Calculations on the mean line of the regular C atoms inside the 4H-SiC in a stack of nitrided SiO2 layer on (11-20)-oriented 4H-SiC with PBEsol on HSE06 geometries (remark: one small model of the interface) yield a standard deviation over atoms of the initial-state C 1s shift of 0.06 eV.